transition-state theory on HSE06-D3(BJ)//r²SCAN+rVV10 run on α-cristobalite SiO2 cut along the (101) plane and hydroxylated to 4.9 Q³ Si–OH groups per nm², etch step (*O)SiF3 + HCl(g) + NH3(g) → *OH + NH3(g) + SiClF3(g) (HCl breaking the last Si-O back bond, with NH3 as the proton's relay; once the site has reacted with 2 HF), supercell cross-section 1.63 nm² (remark: r2SCAN+rVV10 missed its lab check on barriers; a higher saddle may lie on the way; a proton is already shared or passed in the adsorbed state; the products lie above the transition state; the saddle covers only a later part of the step) finished: log₁₀[k(25 °C)/s⁻¹] for reaction from the adsorbed complex = -13.5, log₁₀[k(250 °C)/s⁻¹] for reaction from the adsorbed complex = -2.4, log₁₀[k(600 °C)/s⁻¹] for reaction from the adsorbed complex = 3.5